Within HSE06 on r2SCAN geometries, an In atom (bonded to 4 O and 1 H; to 5 O without the defect; 2.26 Å from the defect) at an O vacancy holding one H (charge -1; as H on metal; the missing O was bonded to 2 In, 1 Ga and 1 Zn; nearest metals Zn at 1.6 Å, Ga at 2.2 Å, In at 2.4 Å, Ga at 3.1 Å and In at 3.3 Å) in amorphous InGaZnO4 (remark: such values missed their lab check, which had only other elements; a learned potential made the glass; metals trap two of the electrons, and in HSE06 such forms are almost never as stable as charge +1) is found to have a quadrupole coupling C_Q of ¹¹⁵In of 218 MHz.